Calculated properties

r2SCAN+rVV10 gives the calcium fluoride (111)/lanthanum(001) interface an interfacial separation of 2.50 Å.